DFT results

ordered WS₁.₅Te₀.₅, Bi_W (next to 5 S and 1 Te) in a sheet, 1 in every 12 substituted by DFT-HSE06 (remark: doubtful) -> electron affinity χ 5.21 eV
InCuAg₂S₄ (space group I-4), neutral V_Ag (site 2 of 2), 32 atoms/cell by DFT-r2SCAN -> DOS near EF (about ±0.4 eV) 0.692 states/eV per atom
La₃CBi (space group Pm-3m) by DFT-r2SCAN -> a 5.225 Å, mass density 7.422 g/cm3, mean nearest-neighbour (NN) spacing 2.829 Å, mean separation ⟨d⟩ between bismuth and its 12 closest neighbors 3.695 Å
Y₄N₂STeSe (space group Cm) by DFT-PBEsol -> directional harmonic mean hole mass ⟨1/mh*⟩⁻¹ 0.396 mₑ, median of the energy distribution of optical transitions 4.722 eV, mixing enthalpy with respect to C2/m Y₄N₂STe₂ and C2/m Y₄N₂SSe₂ 6.599 meV per atom